r²SCAN gives KTe2 (Pmma) (wavelength: 633, thickness: 10) a reflectivity R(λ = 633 nm) of 61 %, a −ε′/ε″ (633 nm) of 2.18, a CIE 1976 lightness (L*) of 82, an a* of 0.00, a CIE 1976 colour parameter b* of 0.0 and a C* of 1.
r²SCAN predicts that Sr4Ir6O19 (I23) (wavelength: 633, thickness: 10) has a reflectivity R(λ = 633 nm) of 45 %, a −ε′/ε″ (633 nm) of 0.79, a CIE 1976 lightness (L*) of 45, an a* of 48, a CIE 1976 colour parameter b* of 2 and a C* of 49.